Compound, Space group, Theory, Result
BaCaGe, P4/nmm, HSE06 hybrid DFT, theoretical minimum direct energy gap 0.46 eV; theoretical band gap in the presence of spin-orbit coupling 0.39 eV; theoretical minimum direct band gap with spin-orbit coupling 0.39 eV
Ge2V2O7, No. 15, HSE06 hybrid DFT, theoretical minimum direct energy gap 3.47 eV
K3TlBe2F8, P-3m1, HSE06 hybrid DFT, theoretical minimum direct energy gap 5.81 eV; theoretical band gap in the presence of spin-orbit coupling 5.60 eV; theoretical minimum direct band gap with spin-orbit coupling 5.62 eV
FrBi(SO4)2, No. 148, HSE06 hybrid DFT, theoretical minimum direct energy gap 5.94 eV; theoretical band gap in the presence of spin-orbit coupling 4.62 eV; theoretical minimum direct band gap with spin-orbit coupling 4.62 eV
NiPdF6, Fm-3m, HSE06 hybrid DFT, theoretical minimum direct energy gap 2.90 eV
Ba2SrCu2HgO6, P4/mmm, HSE06 hybrid DFT, theoretical minimum direct energy gap 2.59 eV; theoretical band gap in the presence of spin-orbit coupling 1.64 eV
PtB2S4O16, No. 2, GW (G0W0 from r2SCAN), theoretical minimum direct energy gap 6.02 eV; quasiparticle weight at the valence band maximum 0.81; CBM quasiparticle weight Z 0.81; theoretical band gap in the presence of spin-orbit coupling 5.82 eV; theoretical minimum direct band gap with spin-orbit coupling 5.82 eV
Ca(ClO4)2·4H2O, No. 2, r2SCAN+rVV10, theoretical minimum direct energy gap 6.33 eV
K3Mg2CoF9, No. 164, HSE06 hybrid DFT, theoretical minimum direct energy gap 5.15 eV
Sr4SnAt4, No. 12, r2SCAN+rVV10, theoretical minimum direct energy gap 0.57 eV; theoretical band gap in the presence of spin-orbit coupling 0.55 eV; theoretical minimum direct band gap with spin-orbit coupling 0.55 eV
CsLi2BaCl5, No. 123, HSE06 hybrid DFT, theoretical minimum direct energy gap 6.40 eV; theoretical band gap in the presence of spin-orbit coupling 6.35 eV
K3LuV2O8, No. 11, r2SCAN meta-GGA, theoretical minimum direct energy gap 3.96 eV